Within DFT (PBEsol), triclinic PbPt$_2$O$_4$ (#2) (r²SCAN geometry, a < b < c setting) is found to have an average Fermi velocity of 3.92 ×10⁵ m/s. Within HSE06 hybrid DFT, orthorhombic hafnium diarsenide (#62) (r2SCAN-optimized geometry with lattice parameters b < a < c) is found to have an average Fermi velocity of 5.59 ×10⁵ m/s. tetragonal YPd$_2$Si$_2$ (#139) (DFT-r2SCAN optimised crystal structure) was studied in r2SCAN with spin–orbit coupling, where its average Fermi velocity equals 7.03 ×10⁵ m/s. Within LAK, monoclinic calcium diantimonide (#11) (r2SCAN-optimized geometry with lattice parameters b < a < c) (remark: without dispersion, so weakly bound layers or chains may lie too far apart) is found to have an average Fermi velocity of 5.40 ×10⁵ m/s. Within HSE06 hybrid DFT, orthorhombic HfGa (#57) (r2SCAN-optimized geometry, lattice parameters a > b > c) is found to have an average Fermi velocity of 4.03 ×10⁵ m/s. Within LAK, tetragonal LaRuGe (#129) (DFT-r2SCAN optimised crystal structure) is found to have an average Fermi velocity of 3.38 ×10⁵ m/s. Within LAK, Zr2Ga3 (Fdd2) (r2SCAN structure, axes c < a < b) is found to have an average Fermi velocity of 4.52 ×10⁵ m/s. Within r2SCAN with spin–orbit coupling, Lu5Pt3 (P63/mcm) (r2SCAN structure) is found to have an average Fermi velocity of 2.43 ×10⁵ m/s. zeta′-Au$_5$Sn (DFT-r2SCAN optimised crystal structure) was studied in r2SCAN meta-GGA, where its average Fermi velocity equals 11.0 ×10⁵ m/s. orthorhombic Ca$_2$AgSi$_3$ (#69) (r²SCAN geometry, a < b < c setting) was studied in DFT (PBEsol), where its average Fermi velocity equals 4.61 ×10⁵ m/s. Within r2SCAN with spin–orbit coupling, hexagonal KSn$_2$ (#194) (DFT-r2SCAN optimised crystal structure) is found to have an average Fermi velocity of 8.51 ×10⁵ m/s. hexagonal SrHgPb (#186) (DFT-r2SCAN optimised crystal structure) was studied in r2SCAN with spin–orbit coupling, where its average Fermi velocity equals 4.76 ×10⁵ m/s. Within r2SCAN meta-GGA, Li2PdIn (F-43m) (r2SCAN structure) is found to have an average Fermi velocity of 9.94 ×10⁵ m/s. Within LAK, tetragonal Zr$_2$PdSb$_3$ (#115) (DFT-r2SCAN optimised crystal structure) is found to have an average Fermi velocity of 6.03 ×10⁵ m/s. tetragonal Pt$_5$AlP (#123) (DFT-r2SCAN optimised crystal structure) was studied in HSE06 hybrid DFT, where its average Fermi velocity equals 9.44 ×10⁵ m/s. Within DFT (PBEsol), tetragonal BaGa$_4$ (#139) (DFT-r2SCAN optimised crystal structure) is found to have an average Fermi velocity of 8.60 ×10⁵ m/s. tetragonal In$_5$Bi$_3$ (#140) (DFT-r2SCAN optimised crystal structure) was studied in r2SCAN with spin–orbit coupling (remark: without dispersion, so weakly bound layers or chains may lie too far apart), where its average Fermi velocity equals 4.60 ×10⁵ m/s. TiRe (Pm-3m) (r2SCAN structure) was studied in DFT (PBEsol), where its average Fermi velocity equals 7.71 ×10⁵ m/s. Within r2SCAN with spin–orbit coupling, tetragonal titanium diantimonide (#140) (DFT-r2SCAN optimised crystal structure) is found to have an average Fermi velocity of 3.71 ×10⁵ m/s. Within r2SCAN meta-GGA, C36 NbZn$_2$ (DFT-r2SCAN optimised crystal structure) is found to have an average Fermi velocity of 3.93 ×10⁵ m/s. Heusler Pd$_2$HfAl (DFT-r2SCAN optimised crystal structure) was studied in r2SCAN meta-GGA (remark: the lattice has imaginary phonons at 295 K in one or more functionals), where its average Fermi velocity equals 5.41 ×10⁵ m/s. orthorhombic Sc$_2$Os$_5$B$_4$ (#55) (r²SCAN geometry, c < a < b setting) was studied in r2SCAN with spin–orbit coupling, where its average Fermi velocity equals 2.73 ×10⁵ m/s. Within HSE06 hybrid DFT, Sr2N (R-3m) (r2SCAN structure) (remark: without dispersion, so weakly bound layers or chains may lie too far apart) is found to have an average Fermi velocity of 6.04 ×10⁵ m/s. Within DFT (PBEsol), hexagonal NiPdSi (#189) (DFT-r2SCAN optimised crystal structure) is found to have an average Fermi velocity of 5.29 ×10⁵ m/s. Within r2SCAN with spin–orbit coupling, trigonal Ag$_3$O (#162) (DFT-r2SCAN optimised crystal structure) (remark: it has a gap, or nearly one, in some functional, so may be no metal) is found to have an average Fermi velocity of 3.99 ×10⁵ m/s. Within r2SCAN meta-GGA, orthorhombic Y$_3$Cu$_4$Sn$_4$ (#71) (r²SCAN geometry, a < b < c setting) is found to have an average Fermi velocity of 6.78 ×10⁵ m/s. tetragonal YNi$_4$As$_2$ (#136) (DFT-r2SCAN optimised crystal structure) was studied in HSE06 hybrid DFT, where its average Fermi velocity equals 4.06 ×10⁵ m/s. Cu3SbS4 (Pmn21) (r2SCAN structure, axes c < b < a) was studied in DFT (PBEsol) (remark: its Fermi surface is small, so slight doping could change this greatly; it has a gap, or nearly one, in some functional, so may be no metal), where its average Fermi velocity equals 1.61 ×10⁵ m/s. Within HSE06 hybrid DFT, hafnium lead carbide MAX phase (DFT-r2SCAN optimised crystal structure) is found to have an average Fermi velocity of 8.65 ×10⁵ m/s. Within r2SCAN with spin–orbit coupling, C15 CaPt$_2$ (#227) (DFT-r2SCAN optimised crystal structure) is found to have an average Fermi velocity of 4.77 ×10⁵ m/s. hexagonal BaMo$_3$Se$_3$ (#176) (DFT-r2SCAN optimised crystal structure) was studied in r2SCAN with spin–orbit coupling, where its average Fermi velocity equals 5.11 ×10⁵ m/s. Within LAK, hexagonal PtPb (#194) (DFT-r2SCAN optimised crystal structure) is found to have an average Fermi velocity of 9.70 ×10⁵ m/s.